Calculated properties

compound  space group  case  method  result
cubic cobalt (Co)  #225  (110) facet, 10.0 Å slab  DFT (PBE)  net magnetic moment μ 1.69 μB/atom
trigonal ordered CdS₀.₇₅Se₀.₂₅  #156  (112̄0) facet, 10.6 Å slab  PET-OMAD-S (machine-learned potential)  surface energy σ 0.35 J/m^2